Computed values

CoNi2Si6 [No. 12], neutral vacancy on the Co sublattice (V_{Co}), supercell size: 36 atoms, reference: pure elements by WC (remark: doubtful: it includes the strain energy of another functional's geometry) -> formation energy E_f 3.25 eV
HfReS2Se2 [P-6m2], neutral S-on-Se antisite, 24-atom cell, from the pure elements by DFT (LDA) (remark: doubtful: it includes the strain energy of another functional's geometry) -> formation energy E_f -0.85 eV
BaLaAlO4 [No. 107], neutral vacancy on the Al sublattice (V_{Al}), supercell size: 35 atoms, reference: pure elements by DFT-PBE (remark: doubtful: it includes the strain energy of another functional's geometry) -> formation energy E_f 10.49 eV
Zr2N [No. 136], neutral O interstitial defect (O_{i}), 24-atom supercell, Zr-rich conditions by SevenNet-0 (machine-learned potential) -> formation energy E_f -4.59 eV